DFT results

Task: estimate the WC result for hcp Al (P63/mmc, no. 194).
Answer: theoretical E_gap 0.00 eV
Experimentally, Al (Fm-3m) has a band gap of 0 eV (a metal, no gap).

Q: What does r2SCAN give for Fe2Pd6V (Fmmm, no. 69) ([001] axis strained uniaxially by -3%) (remark: doubtful)?
A: The theoretical E_gap is 0.00 eV.

Q: What does SOGGA11 give for Au2Mg3 (R-3m, no. 166)?
A: The theoretical E_gap is 0.00 eV.

Task: estimate the HSE06 result for PdAuAgSn2 (P3m1).
Answer: theoretical E_gap 0.00 eV

Task: estimate the HSE06 result for Cd2Pb3S3Te2 (R3m, no. 160).
Answer: theoretical E_gap 1.09 eV

Task: estimate the r²SCAN+D3(BJ) result for BiNiSn (R-3m, no. 166).
Answer: theoretical E_gap 0.00 eV

Q: What does HSE12 give for AuCu21Ir2 (P2/m, no. 10)?
A: The theoretical E_gap is 0.00 eV.

Task: estimate the r2SCAN result for Zn3Se2Te (I-4m2) (+3% uniaxial strain along [100], other dimensions held).
Answer: theoretical E_gap 1.38 eV

Task: estimate the HSE06 result for In6GaBi (P4/mmm).
Answer: theoretical E_gap 0.00 eV

Task: estimate the r2SCAN result for Pd7AgCuSn3 (Imm2).
Answer: theoretical E_gap 0.00 eV

Task: estimate the HSE06 result for Pb4GeS5 (I4) (-0.8% biaxial strain in the (001) plane).
Answer: theoretical E_gap 1.03 eV

Q: What does HSE06 give for PdSiTe (Pca21, no. 29) (biaxially strained by +3% in the (100) plane)?
A: The theoretical E_gap is 0.00 eV.

Task: estimate the HSE06+D3 result for C10H12N2O4 (P-1).
Answer: theoretical E_gap 5.33 eV

Task: estimate the PBEsol result for MgSSe2Zn2 (P3m1, no. 156).
Answer: theoretical E_gap 0.00 eV

Task: estimate the r²SCAN+SOC result for Co3Cr (Pm-3m, no. 221).
Answer: theoretical E_gap 0.00 eV

Q: What does HSEsol give for ReTe2 (P-6m2, no. 187)?
A: The theoretical E_gap is 0.00 eV.